Computed values

Na2Si2O5 in non-crystalline form, reaction Na-O + NH3 → Na-NH2 + H-O of one molecule with one Na-O bond, at one typical 2.33 Å bond of the attacked NaO5 unit, leaving-group O attached to 1 Si and 3 Na, its other bonds at 94°, 101° and 113° to this one / r2SCAN on r2SCAN+rVV10 geometries (remark: not checked against measurements; a learned potential made the glass; other bonds change too; the search is unsure in glasses with a metal) / reactant complex energy with respect to the isolated molecule and the empty glass: -0.13 eV
alpha-alumina, Al-site Nb (Nb_Al), charge +1, spin 1/2, about C1 symmetry, nucleus: O with 3 Al at 1.86 to 1.99 Å and 1 Nb at 2.01 Å, 2.01 Å from the atom with the most spin / HSE06 (remark: the sign means little, as η is near 1) / nuclear quadrupole coupling constant of ¹⁷O: 2.57 MHz / quadrupole asymmetry parameter: 0.93